DFT results

HSE06 predicts that a neutral Ba vacancy in cubic NaBaIrH6 (F-43m) (simulation box of 72 atoms) (remark: doubtful: the run may have ended in a false, metastable or unconverged electronic or spin state) has a calculated largest eigenvalue gap in the neighborhood of the Fermi level of 2.421 eV, a calculated highest occupied to lowest unoccupied eigenvalue gap of 1.572 eV and a largest local magnetic moment (spin contribution) of 0.162 μ_B.
r²SCAN+D3(BJ)+SOC gives a (010)-oriented surface of monoclinic La5Ag4 (C2/m) (6.0 Å thick film) a calculated energy band gap of 0.0 eV.